First-principles data

InGaZnO4 quenched into the amorphous state at 3 K ps⁻¹, O atom (bonded to 1 In, 1 Ga and 2 Zn; 3.62 Å from the defect) at interstitial H (charge +1; as a hydroxyl; nearest metals Zn at 2.4 Å, Zn at 2.5 Å, In at 2.6 Å, In at 2.8 Å and Ga at 3.3 Å) by HSE06 on r2SCAN geometries (remark: such values missed their lab check; a learned potential made the glass) → ¹⁷O quadrupole coupling constant (C_Q) 3.14 MHz